Computed values

According to DFT-PBE, CoPd2 (Immm) has a V/N of 14.1 Å³/atom. According to DFT-r2SCAN, Th2IrN2 (I4/mmm, tetragonal) has a V/N of 19.6 Å³/atom.